Calculated properties

O_N (site 2 of 4) in MgAl6HfN8 in C2/m (1 out of 16) was studied in r2SCAN (remark: doubtful), where its energy of substitution equals -1.8 eV. The (11-20) surface of KZnP in P63/mmc (8.1 Å film) was studied in PBEsol, where its VBM depth below vacuum equals 3.8 eV.